crystal & space group & case & theory & remark & result \\
\hline
Al2GaFe3 & P4/mmm, tetragonal & - & LDA & - & N(E) within ~0.2 eV of EF 1.107 states/eV per atom; spin polarization near the Fermi level -60.32 %; maximum local spin moment 0.688 μB \\
Sn3AgLa2 & Cm, monoclinic & - & AM05 & - & N(E) within ~0.2 eV of EF 0.586 states/eV per atom \\
PtTi3B4 & Pmmm, orthorhombic & on the lattice of V3PtB4 & HSE06 & - & N(E) within ~0.2 eV of EF 0.239 states/eV per atom \\
InMgCa & I4/mmm, tetragonal & - & LDA & - & N(E) within ~0.2 eV of EF 0.647 states/eV per atom \\
Mo2P3 & P-6m2 & - & LDA & - & N(E) within ~0.2 eV of EF 0.218 states/eV per atom \\
Ga4V2Ti & I4/mmm, tetragonal & - & r2SCAN+SOC & - & N(E) within ~0.2 eV of EF 0.374 states/eV per atom \\
Zn3Si & Cmmm, orthorhombic & on the lattice of Cu3Si & WC & - & N(E) within ~0.2 eV of EF 0.266 states/eV per atom \\
RhPtZnIn & Pmmm & - & BLYP & - & N(E) within ~0.2 eV of EF 0.281 states/eV per atom; ⟨vF⟩ 5.894 10⁵ m/s \\
Al5P3BiSb & R3m, rhombohedral & - & r2SCAN+rVV10 & - & N(E) within ~0.2 eV of EF 0.068 states/eV per atom \\
MoCu2Br6 & R-3, rhombohedral & -2.4% biaxial strain in the (0001) plane & r2SCAN & - & N(E) within ~0.2 eV of EF 0.522 states/eV per atom; spin polarization near the Fermi level 98.06 %; maximum local spin moment 1.976 μB \\
InBi & P4/nmm & - & TM & doubtful: it relaxed to a cell whose proportions differ from the given one's by over 8% & N(E) within ~0.2 eV of EF 0.292 states/eV per atom; ⟨vF⟩ 6.708 10⁵ m/s \\
copper dialuminide & Cmcm, orthorhombic & - & r2SCAN+SOC & - & N(E) within ~0.2 eV of EF 0.331 states/eV per atom \\
Ir3Mo & P63/mmc, hexagonal & - & TPSS & - & N(E) within ~0.2 eV of EF 0.592 states/eV per atom \\
Cu3Au-type InPt3 & - & +3.6% uniaxial strain along [001] & PBEsol & - & N(E) within ~0.2 eV of EF 0.768 states/eV per atom; ⟨vF⟩ 3.803 10⁵ m/s; uniaxial normal stress (compression negative) 5.909 GPa \\
AlZn2PdY & Imm2, orthorhombic & - & PBEsol & - & N(E) within ~0.2 eV of EF 0.500 states/eV per atom; isotropic shear modulus μ (Hill approximation) 24.22 GPa; VRH Young's modulus 67.04 GPa; VRH Poisson's ratio 0.384; longitudinal sound velocity vl (polycrystalline) 4.421 km/s; transverse elastic wave velocity in the polycrystal 1.917 km/s \\
SrCo2As2 & I4/mmm & - & LDA & - & N(E) within ~0.2 eV of EF 0.729 states/eV per atom; spin polarization near the Fermi level 7.38 %; maximum local spin moment 0.527 μB \\
Zn4Cu2Ga & I4/mmm & on the lattice of Au4Cu2Ga & LDA & - & N(E) within ~0.2 eV of EF 0.310 states/eV per atom \\
Li2AgSn & Fm-3m & - & r2SCAN & - & N(E) within ~0.2 eV of EF 0.277 states/eV per atom; ⟨vF⟩ 10.96 10⁵ m/s; isotropically averaged Drude plasma energy 7.154 eV; orientation-averaged ρλ product 10.54 10⁻¹⁶ Ω m² \\
Nb2MoRu4Cu & P4/mmm & on the lattice of Nb2MoRu4Ag & HSE06 & - & N(E) within ~0.2 eV of EF 0.427 states/eV per atom \\
C40 tantalum digermanide & - & - & r2SCAN & - & N(E) within ~0.2 eV of EF 0.343 states/eV per atom \\
Ga5FeHf & P4/mmm, tetragonal & -3.6% uniaxial strain along [100], other dimensions held & LAK & - & N(E) within ~0.2 eV of EF 0.300 states/eV per atom \\
TaMoTiSe6 & P3m1, trigonal & - & optB88-vdW & - & N(E) within ~0.2 eV of EF 0.463 states/eV per atom \\
ZnAgAu2Zr2Mg2 & P-4m2, tetragonal & - & PBEsol & - & N(E) within ~0.2 eV of EF 0.288 states/eV per atom; isotropic shear modulus μ (Hill approximation) 42.95 GPa; VRH Young's modulus 114.6 GPa; C11 191.1 GPa; C12 52.19 GPa; C13 101.9 GPa \\
SnAg3Ca2 & R-3m, rhombohedral & - & HSE06 & - & N(E) within ~0.2 eV of EF 0.389 states/eV per atom \\